First-principles data

Within vdW-DF-C09, neutral Sn on the Au site (next to 5 In and 3 Sb) in Au4In3Sn3Sb2 (space group Cm, no. 8) (supercell size: 36 atoms) is found to have a density of states within about 0.4 eV of the Fermi level of 0.417 states/eV per atom.